Calculated properties

rev-vdW-DF2 run on SiICH2CHCH2(a) → CH2CHCH2(a) + SiI(a), CoSi(100), Co/Si termination (remark: not checked against measurements) finished: reaction energy (each species adsorbed separately) = 0.21 eV